Simulation summary

| compound | space group | method | result |
|---|---|---|---|
| K2SrSnSe4 | I-42m | r2SCAN+rVV10 shifted to the HSE06 gap | refractive index at 589 nm (across c) 2.44; refractive index at 589 nm (along c) 2.50 |
| BaCuScTe2Se | Cmcm | r2SCAN+rVV10 | elastic constant (C44) 31.3 GPa; elastic constant (C55) 27.8 GPa; elastic constant (C66) 37.8 GPa |
| Y4NiPt3 | Pm | DFT-r2SCAN | colour CIELAB (L*) 76; colour CIELAB (a*) 1; colour CIELAB (b*) 2; colour CIELAB (C*) 2 |
| Ni2CuZn8 | C2/m | DFT-r2SCAN | resistivity times mean free path along worst axis 11.0 ×10⁻¹⁶ Ω m² |
| CsCrP2Se6S | C2 | r2SCAN+rVV10 | quadrupole coupling size (Cr) 1.89 MHz; highest NQR line (Cr) 0.945 MHz; field gradient Vzz (P) 3.28 ×10²¹ V/m²; field gradient's asymmetry (P) 0.16; field gradient Vzz (S) -20.2 ×10²¹ V/m²; field gradient's asymmetry (S) 0.67 |
| La2Ru2In | Immm | DFT-r2SCAN | absorption of a small sphere in water (400 to 700 nm) 13 μm²/μm³; absorption of a small sphere in water (700 to 1350 nm) 4.8 μm²/μm³ |
| NaTlSiO4 | Pnma | DFT-r2SCAN | mean Bader charge (Na) 0.88 e; mean Bader charge (Tl) 1.73 e; mean Bader charge (Si) 3.29 e; mean Bader charge (O) -1.48 e |
| Sr3Au2Al7 | R-3m | DFT-r2SCAN | bulk modulus 65 GPa |